First-principles data

When Mo2SiC (space group Imm2) is calculated with HSE06, the formation energy from the elements is 0.09 eV/atom.

We ran LAK on Ca2SbI (space group R-3m) (remark: doubtful: it includes the strain energy of another functional's geometry) and found that its formation energy from the elements is -1.38 eV/atom.